CrSI (P2$_1$/m, No. 11); r²SCAN+rVV10; volume 26 Å3/atom
RbVI3 (P63/mmc); HSE06; computed minimum direct band gap 3.70 eV
WOBr4 (I4); PBE; magnetization M 0.0 μB per atom
YCI (C2/m); r²SCAN+D4; ρ$_{calc}$ 5.07 g/cm³; formation energy ΔE$_{cp}$ relative to the most competing phases -20 meV atom⁻¹; DOS(E$_F$) 0.34 per eV per atom